Computed values

β-Si₃N₄(0001) functionalized with 6.0 NH₂ and 6.0 NH per square nanometer, reaction N-H* + PO(OMe)3 → N-PO(OMe)2* + MeOH (first ligand exchange), 1.50 nm² surface cell by r2SCAN+rVV10 (remark: not checked against measurements) → adsorption energy before reaction (negative if bound) -0.68 eV, reaction energy (from the separated reactants to the separated products) -0.25 eV, reaction energy (from the separated reactants to the separated products, at the best site found) -0.37 eV, reaction energy (from the separated reactants to the adsorbed products, before desorption) -0.66 eV, desorption energy of the gaseous product 0.41 eV
zinc-blende InP (F-43m, No. 216), Fe-vacancy pair (Fe_In–V_In), in the lowest-lying minimum on its diffusion path by DFT-HSE06 (remark: a rival form or path lies close; the same calculation in r2SCAN missed its lab check) → relaxation volume (charge -3, Fermi level at the valence band top) -25.3 Å³, relaxation volume (charge -3, Fermi level at the conduction band bottom) -67.9 Å³
reaction Cu(P(CH3)3)(acac)* → Cu(CH3C(O)CHC(CH2)O)(P(CH3)3)* + H* on Al-terminated θ-CuAl2(001) precovered with 1.6 acac per nm², 1.83 nm² cell, acac: acetylacetonate by optB88-vdW//rev-vdW-DF2 (remark: the same calculation in rev-vdW-DF2 missed its lab check on clean surfaces' barriers; the surface itself rearranges; any barrier to entering the layer is left out) → energy of the transition state relative to the gas-phase reactant -2.41 eV
bare, unpassivated (100) TiN, N atom (in C4H10N; bonded to 2 C, and to Ti of the surface) of the adsorbed product of the step SiH2(NEt2)2 → SiH2(NEt2)* + NEt2*, coverage 0.86 × 10¹⁴ cm⁻² by r2SCAN ΔSCF on r2SCAN+rVV10 geometries (remark: its lab check passed, but had no case like this; the program warned about the relaxation's electronic state; the product may have lower forms; the hole is probably overscreened in this small cell) → core-level N 1s binding energy (from the Fermi level, calibrated to one measured line) 397.85 eV, core-level N 1s binding-energy shift (relative to the substrate's own line) 0.63 eV, final-state (screening) part of the N 1s shift (relative to the substrate's own line) 0.95 eV